First-principles data

compound	symmetry	method	result
Rb2IrF6	#164	r²SCAN	average on-site force constant of Rb 35 N/m; average on-site force constant of Ir 810 N/m; average on-site force constant of F 118 N/m
MgMo2O4	#227	r²SCAN+U	average on-site force constant of Mg 179 N/m; average on-site force constant of Mo 359 N/m; average on-site force constant of O 209 N/m
ordered Ga0.25Al0.75N	#31	r²SCAN	average on-site force constant of Ga 305 N/m; average on-site force constant of Al 351 N/m; average on-site force constant of N 338 N/m
AgCuF3	#2	r²SCAN	average on-site force constant of Ag 50 N/m; average on-site force constant of Cu 232 N/m; average on-site force constant of F 92 N/m
germanium phosphide	#166	r²SCAN+rVV10	average on-site force constant of Ge 217 N/m; average on-site force constant of P 175 N/m
HfGeTe4	#36	r²SCAN+rVV10	average on-site force constant of Hf 164 N/m; average on-site force constant of Ge 125 N/m; average on-site force constant of Te 103 N/m
Cs2SnSe3	#12	r²SCAN+rVV10	average on-site force constant of Cs 24 N/m; average on-site force constant of Sn 205 N/m; average on-site force constant of Se 87 N/m
CoCrSe2	#25	r²SCAN+rVV10	average on-site force constant of Co 121 N/m; average on-site force constant of Cr 181 N/m; average on-site force constant of Se 131 N/m
AlGeSe3	#162	r²SCAN+rVV10	average on-site force constant of Al 101 N/m; average on-site force constant of Ge 242 N/m; average on-site force constant of Se 123 N/m
LaMo3(BO3)4	#155	r²SCAN+U	average on-site force constant of La 169 N/m; average on-site force constant of Mo 374 N/m; average on-site force constant of B 615 N/m; average on-site force constant of O 336 N/m
CsEr2Ag3Te5	#63	r²SCAN+rVV10	average on-site force constant of Cs 31 N/m; average on-site force constant of Ag 46 N/m; average on-site force constant of Er 83 N/m; average on-site force constant of Te 93 N/m
NbIrSn	F-43m	r²SCAN	average on-site force constant of Nb 222 N/m; average on-site force constant of Ir 255 N/m; average on-site force constant of Sn 200 N/m
terbium chromite	#62	r²SCAN+U	average on-site force constant of Tb 230 N/m; average on-site force constant of Cr 378 N/m; average on-site force constant of O 210 N/m
Sr2ZnS3	#62	r²SCAN	average on-site force constant of Sr 75 N/m; average on-site force constant of Zn 102 N/m; average on-site force constant of S 98 N/m
tetragonal yttrium oxyfluoride	-	r²SCAN	average on-site force constant of Y 242 N/m; average on-site force constant of O 205 N/m; average on-site force constant of F 80 N/m
PbFeGe3O7(OH)2·H2O	#11	r²SCAN+U	average on-site force constant of Pb 81 N/m; average on-site force constant of Fe 170 N/m; average on-site force constant of Ge 524 N/m; average on-site force constant of O 315 N/m; average on-site force constant of H 257 N/m